Computed values

| crystal | symmetry | theory | mean density of states in a window of roughly ±0.2 eV centred on E<sub>F</sub> [states/eV per atom] |
|---|---|---|---|
| TaTi<sub>2</sub> | Cmmm | r2SCAN-L | 2.090 |